DFT results

Q: What does r2SCAN meta-GGA give for W (Im-3m) (under uniaxial tension along [211], all other stress components relaxed)?
A: The distance between the W-W neighbours that the load stretches most (at 0% tensile strain) is 2.743 Å, the distance between the W-W neighbours that the load stretches most (at 1% tensile strain) is 2.767 Å, the distance between the W-W neighbours that the load stretches most (at 2.5% tensile strain) is 2.804 Å, the distance between the W-W neighbours that the load stretches most (at 5% tensile strain) is 2.869 Å, the distance between the W-W neighbours that the load stretches most (at 7.5% tensile strain) is 2.932 Å and the distance between the W-W neighbours that the load stretches most (at 10% tensile strain) is 2.995 Å.